Calculated properties

Within DFT (r2SCAN), N on O's site next to a vacancy of Sc in cubic Sc2O3 [Ia-3] (charge +2, C1 symmetry, local vibrational mode: the 3rd highest of 3) is found to have a share of the mode's kinetic energy (on an O 1.27 Å from the defect's N) of 0.42, a share of the mode's kinetic energy (on an O 1.26 Å from the defect's N) of 0.40 and a share of the mode's kinetic energy (on the defect's N) of 0.17.